{"compound": "GeO8SiSn2", "space_group": "Pm", "method": "SCAN", "remark": "doubtful: it includes the strain energy of another functional's geometry", "energy of formation [eV/atom]": -2.0}
{"compound": "rutile TiO2", "space_group": "P42/mnm", "method": "DFT (r2SCAN)", "remark": "doubtful: it includes the strain energy of another functional's geometry", "energy of formation [eV/atom]": -3.3, "expt.": "formation enthalpy -945 kJ/mol (rutile, 298.15 K)"}
{"compound": "C2CrMo", "space_group": "P-3m1", "method": "DFT (PBE)", "remark": "doubtful: it includes the strain energy of another functional's geometry", "energy of formation [eV/atom]": 0.1}
{"compound": "In3O6Ti", "space_group": "R3", "method": "SevenNet-0 (machine-learned potential)", "energy of formation [eV/atom]": -1.9}